PdB [Cmcm] by PBEsol+DMFT -> computed Eg 0.00 eV
Mo2PtCo5 [Amm2] by PBEsol+DMFT -> computed Eg 0.00 eV
Fe5Co2Pt2Ni [P4mm], +2.4% (100) biaxial strain by BEEF-vdW -> computed Eg 0.00 eV
TiTa2Mo5 [I4/mmm], under uniaxial strain of +1.6% in the [110] direction by r2SCAN -> computed Eg 0.00 eV
Si2CN4 [Aea2], +1% uniaxial strain along [010], other dimensions held by DD-RSH-CAM -> computed Eg 7.40 eV
CdGa4As4Se [Cm] by HSE06 -> computed Eg 1.13 eV
Pt2Si3 [P63/mmc], under uniaxial strain of +0.5% in the [11-20] direction by LDA (VWN) -> computed Eg 0.00 eV
C3H5N5 [P21/c], at 1 GPa by HSE06+D3(BJ) -> computed Eg 4.97 eV